DFT results

Calculations on CsTaWO$_6$ (Ima2) with DD-r2SCANH with spin-orbit coupling yield a smallest vertical gap relative to the band gap E$_g$, both from DD-r2SCANH of 0.17 eV.
With DD-r2SCANH with spin-orbit coupling, we obtain for stibioclaudetite (SbAsO3) (P21/c) a smallest vertical gap relative to the band gap E$_g$, both from DD-r2SCANH of 0.10 eV.
With DD-r2SCANH with spin-orbit coupling, we obtain for MgCd$_2$P$_2$ (P-3m1) a smallest vertical gap relative to the band gap E$_g$, both from DD-r2SCANH of 0.28 eV.
With DD-r2SCANH, we obtain for Li2CN2 (I4/mmm) a smallest vertical gap relative to the band gap E$_g$, both from DD-r2SCANH of 0.00 eV.